Computed values

Formula; Symmetry; Case; Functional; Energy of formation [eV]
Ga3PtRu2; P4/mmm, No. 123; neutral platinum vacancy (V(Pt)), vs. pure elements, 24 atoms/cell; r2SCAN meta-GGA; 1.17
S2Te5Zn7; R3m, No. 160; neutral tellurium antisite on the zinc site (Te(Zn)) (site 7 of 7), vs. pure elements, 42 atoms/cell; PET-MAD-S 1.6 (machine-learned potential); 2.47